Calculated properties

We ran RPBE on a lone Cu adatom on Cu(111) strained biaxially by −3% (remark: not checked against measurements) and found that its minimum activation energy for surface diffusion by hopping is 0.038 eV.